- B3 beryllium telluride, Fe incorporated on the Be sublattice (Fe_Be), 1 in 16: hybrid DFT (HSE06) (remark: doubtful: it includes the strain energy of another functional's geometry) substitution energy E_sub 1.06 eV
- TiTa5Al2C4 (space group P3m1, no. 156), Mg incorporated on the Ti sublattice (Mg_Ti), 1 in 4: PET-MAD-S 1.6 (machine-learned potential) substitution energy E_sub 2.11 eV